Simulation summary

Formula & Case & Theory & Remark & Result \\
\hline
the reaction CH2CH* → CH2C* + H* on Ir(211) & - & harmonic transition-state theory on r2SCAN+rVV10//rev-vdW-DF2 & the same calculation in rev-vdW-DF2 missed its lab check on barriers & log10 of the forward rate constant in s⁻¹ at 200 °C 8.5; log10 of the forward rate constant in s⁻¹ at 300 °C 9.2; log10 of the forward rate constant in s⁻¹ at 400 °C 9.8; log10 of the reverse rate coefficient in s⁻¹ per surface site at 300 °C, for unit coverages of the reacting species 6.1 \\
reaction TiCpCl2* → TiCpCl* + Cl* on Si-terminated C54-TiSi2(111) & - & harmonic transition-state theory on r2SCAN+rVV10//rev-vdW-DF2 & the same calculation in rev-vdW-DF2 missed its lab check on barriers & log10 of the forward rate constant in s⁻¹ at 200 °C 9.3; log10 of the forward rate constant in s⁻¹ at 300 °C 9.9; log10 of the forward rate constant in s⁻¹ at 400 °C 10.2; log10 of the reverse rate coefficient in s⁻¹ per surface site at 300 °C, for unit coverages of the reacting species 9.8 \\
the reaction tmm* → CH2C(CH)CH2* + H* on Ru(0001) & tmm: trimethylenemethane & harmonic transition-state theory on r2SCAN+rVV10//rev-vdW-DF2 & the same calculation in rev-vdW-DF2 missed its lab check on barriers & log10 of the forward rate constant in s⁻¹ at 200 °C 6.6; log10 of the forward rate constant in s⁻¹ at 300 °C 7.7; log10 of the forward rate constant in s⁻¹ at 400 °C 8.5; log10 of the reverse rate coefficient in s⁻¹ per surface site at 300 °C, for unit coverages of the reacting species 7.5 \\
the reaction C2H5* → CH3CH* + H* on Mo/N-terminated β-Mo2N(001) & - & harmonic transition-state theory on RPBE//rev-vdW-DF2 & - & log10 of the forward rate constant in s⁻¹ at 200 °C 5.6; log10 of the forward rate constant in s⁻¹ at 300 °C 6.9; log10 of the forward rate constant in s⁻¹ at 400 °C 7.8; log10 of the reverse rate coefficient in s⁻¹ per surface site at 300 °C, for unit coverages of the reacting species 6.3 \\
Langmuir–Hinshelwood step MoOF4* + AlH2* → MoOF3* + AlH2F* on Mo(110) & - & harmonic transition-state theory on optB88-vdW//rev-vdW-DF2 & the same calculation in rev-vdW-DF2 missed its lab check on barriers & lg(k_f/s⁻¹) at 200 °C, site-normalised, unit coverages 9.5; lg(k_f/s⁻¹) at 300 °C, site-normalised, unit coverages 10.0; lg(k_f/s⁻¹) at 400 °C, site-normalised, unit coverages 10.3; log10 of the reverse rate coefficient in s⁻¹ per surface site at 300 °C, for unit coverages of the reacting species -2.3 \\
loss of one H atom from adsorbed CHCHCHCHCH to the Co(0001) surface, leaving CHCHCHCHC* and H* & - & harmonic transition-state theory on r2SCAN+rVV10//rev-vdW-DF2 & the same calculation in rev-vdW-DF2 missed its lab check on barriers & log10 of the forward rate constant in s⁻¹ at 200 °C 6.6; log10 of the forward rate constant in s⁻¹ at 300 °C 7.8; log10 of the forward rate constant in s⁻¹ at 400 °C 8.7; log10 of the reverse rate coefficient in s⁻¹ per surface site at 300 °C, for unit coverages of the reacting species 8.3 \\
the reaction AlH2F* → AlHF* + H* on Al-terminated γ-TiAl(110) & - & harmonic transition-state theory on optB88-vdW//rev-vdW-DF2 & the same calculation in rev-vdW-DF2 missed its lab check on barriers; a bond is so stretched that an adsorbate may be little more than its pieces & log10 of the forward rate constant in s⁻¹ at 200 °C 11.9; log10 of the forward rate constant in s⁻¹ at 300 °C 12.2; log10 of the forward rate constant in s⁻¹ at 400 °C 12.4 \\
reaction RhF6* + Al* → RhF5* + AlF* on the Rh(111) surface & - & harmonic transition-state theory on r2SCAN+rVV10//rev-vdW-DF2 & the same calculation in rev-vdW-DF2 missed its lab check on barriers; the energy of spin polarization is rev-vdW-DF2's; the barrier may be too low, as DFT didn't follow the whole path; a lower minimum lies just before the saddle; the slab's lower magnetic state isn't used & lg(k_f/s⁻¹) at 200 °C, site-normalised, unit coverages 12.0; lg(k_f/s⁻¹) at 300 °C, site-normalised, unit coverages 12.1; lg(k_f/s⁻¹) at 400 °C, site-normalised, unit coverages 12.2 \\